| Crystal | Symmetry | Functional | Result |
|---|---|---|---|
| VPt | #123 | r²SCAN + spin-orbit coupling | orbital moments (spins along c, V) -0.003 μB; orbital moments (spins along a, V) 0.009 μB |
| CeCo2GeN | #63 | r²SCAN | field gradient Vzz (Co) -0.78 ×10²¹ V/m²; field gradient's asymmetry (Co) 0.63; quadrupole coupling size (Co) 7.89 MHz; highest NQR line (Co) 1.62 MHz; field gradient Vzz (Ge) 2.81 ×10²¹ V/m²; field gradient's asymmetry (Ge) 0.17 |
| CuSbO3F | P-1 | r²SCAN+U | field gradient Vzz (Cu) -12.4 ×10²¹ V/m²; field gradient's asymmetry (Cu) 0.19; quadrupole coupling size (Cu) 65.9 MHz; highest NQR line (Cu) 33.2 MHz; field gradient Vzz (Sb) -19.1 ×10²¹ V/m²; field gradient's asymmetry (Sb) 0.25 |
| Mg4GaSn3 | Pmm2 | r²SCAN | mean interband ε2 from 800 to 2500 nm 19 |